DFT results

ωB97M-V//ωB97X-D3(BJ) gives gaseous Ge(allyl)2 (name: bis(allyl)germanium) a Ge 4p share of the extra electron's orbital in the rearranged anion of 92 %, a C 2p share of the extra electron's orbital in the rearranged anion of 4 % and a root-mean-square radius of the extra electron's orbital in the rearranged anion of 2.1 Å.
ωB97M-V//ωB97X-D3(BJ) gives gaseous GeF(dmamp) (name: (1-dimethylamino-2-methyl-2-propoxo)fluorogermanium) (remark: the ion is at best metastable) a Ge 4p share of the extra electron's orbital in the rearranged anion of 87 %, a O 2p share of the extra electron's orbital in the rearranged anion of 5 % and a root-mean-square radius of the extra electron's orbital in the rearranged anion of 2.1 Å.
ωB97M-V//ωB97X-D3(BJ) gives gaseous Ge(dmamp) (name: (1-dimethylamino-2-methyl-2-propoxo)germanium) a Ge 4p share of the extra electron's orbital in the rearranged anion of 90 %, a O 2p share of the extra electron's orbital in the rearranged anion of 7 % and a root-mean-square radius of the extra electron's orbital in the rearranged anion of 2.1 Å.